Computed values

1. Pb2SnS2Te (space group I4/mmm): PET-MAD-S 1.6 (machine-learned potential) (remark: without LO-TO splitting) highest-frequency Γ mode without LO–TO splitting 173 cm⁻¹
2. Zr6C (space group P-31m): HSE06 hybrid DFT (remark: without LO-TO splitting) highest-frequency Γ mode without LO–TO splitting 563 cm⁻¹
3. Co2In (space group C2/m): MACE-MPA-0 (machine-learned potential) (remark: without LO-TO splitting) highest-frequency Γ mode without LO–TO splitting 188 cm⁻¹
4. BaCdPF (space group P4/nmm): r2SCAN meta-GGA (remark: without LO-TO splitting) highest-frequency Γ mode without LO–TO splitting 296 cm⁻¹
5. Ag3Ni (space group P4/mmm): r2SCAN meta-GGA (remark: without LO-TO splitting) highest-frequency Γ mode without LO–TO splitting 214 cm⁻¹
6. Nb4Ga3 (space group P6/mmm): PET-OMAD-S (machine-learned potential) (remark: without LO-TO splitting) highest-frequency Γ mode without LO–TO splitting 283 cm⁻¹
7. ordered Ge0.75Si0.25 (space group P2_1/m), +2% (001) biaxial strain: GFN1-xTB (tight binding) (remark: without LO-TO splitting) highest-frequency Γ mode without LO–TO splitting 396 cm⁻¹
8. TiGa7 (space group Fm-3m): SevenNet-l3i5 (machine-learned potential) (remark: without LO-TO splitting) highest-frequency Γ mode without LO–TO splitting 191 cm⁻¹
9. Y2CoRu2 (space group Immm): DFT (PBEsol) (remark: without LO-TO splitting) highest-frequency Γ mode without LO–TO splitting 254 cm⁻¹
10. Rh2CoBi (space group I4/mmm): DFT (PBEsol) (remark: without LO-TO splitting) highest-frequency Γ mode without LO–TO splitting 205 cm⁻¹
11. CB4Cl6O (space group R3m), under 1.5 GPa: rVV10 (remark: without LO-TO splitting) highest-frequency Γ mode without LO–TO splitting 2118 cm⁻¹
12. Ni2CuSn (space group Amm2): SevenNet-0 (machine-learned potential) (remark: without LO-TO splitting) highest-frequency Γ mode without LO–TO splitting 232 cm⁻¹
13. TiV15 (space group Pm-3m): PET-OMat-S (machine-learned potential) (remark: without LO-TO splitting) highest-frequency Γ mode without LO–TO splitting 252 cm⁻¹
14. Nb2Co2Al (space group Immm): DFT (PBEsol) (remark: without LO-TO splitting) highest-frequency Γ mode without LO–TO splitting 434 cm⁻¹
15. CdSnSeTe, two-dimensional crystal, under an in-plane biaxial strain of +1%: r2SCAN meta-GGA (remark: without LO-TO splitting) highest-frequency Γ mode without LO–TO splitting 175 cm⁻¹
16. Cs2UO4 (space group I4/mmm), biaxially strained by +2.25% in the (001) plane, cell otherwise fixed: DFT (PBEsol) (remark: without LO-TO splitting) highest-frequency Γ mode without LO–TO splitting 682 cm⁻¹